Simulation summary

Pd5Fe2 (P-1), aluminum-for-iron substitution (Al_Fe), on 1 of 8 sublattice sites / PBEsol / substitution energy -2.11 eV